Computed values

barium gold germanide BaAuGe in P-6m2, no. 187 by anisotropic Eliashberg theory in PBEsol -> superconducting critical temperature Tc (anisotropic Migdal–Eliashberg) 6.9 K
YCu3Ga2 intermetallic in Cmmm, no. 65 by anisotropic Eliashberg theory in PBEsol -> superconducting critical temperature Tc (anisotropic Migdal–Eliashberg) 0.1 K
AgSeS in Pmn21, no. 31 by anisotropic Eliashberg theory in PBEsol -> superconducting critical temperature Tc (anisotropic Migdal–Eliashberg) 1.7 K
calcium copper hydride CaCuH in Cmcm, no. 63 by anisotropic Eliashberg theory in PBEsol -> superconducting critical temperature Tc (anisotropic Migdal–Eliashberg) 0.2 K
Li4H in R-3m by anisotropic Eliashberg theory in PBEsol -> superconducting critical temperature Tc (anisotropic Migdal–Eliashberg) 3.1 K
Ac2Rh3Zn in R-3m by anisotropic Eliashberg theory in PBEsol -> superconducting critical temperature Tc (anisotropic Migdal–Eliashberg) 0.4 K
RuZn3 intermetallic in Pm-3m, no. 221 by anisotropic Eliashberg theory in PBEsol -> superconducting critical temperature Tc (anisotropic Migdal–Eliashberg) 0.6 K
ordered Ba0.75Sr0.25 in Pm-3m, no. 221 by anisotropic Eliashberg theory in PBEsol -> superconducting critical temperature Tc (anisotropic Migdal–Eliashberg) 0.3 K
KHg2Tl2 intermetallic in I4/mmm, no. 139 by anisotropic Eliashberg theory in PBEsol -> superconducting critical temperature Tc (anisotropic Migdal–Eliashberg) 3.8 K
barium iridium arsenide BaIr2As2 in I4/mmm, no. 139 by anisotropic Eliashberg theory in PBEsol -> superconducting critical temperature Tc (anisotropic Migdal–Eliashberg) 2.5 K
Li2Ir intermetallic in P6/mmm, no. 191 by anisotropic Eliashberg theory in PBEsol -> superconducting critical temperature Tc (anisotropic Migdal–Eliashberg) 0.0 K
LaPdP in P63/mmc by anisotropic Eliashberg theory in PBEsol -> superconducting critical temperature Tc (anisotropic Migdal–Eliashberg) 0.0 K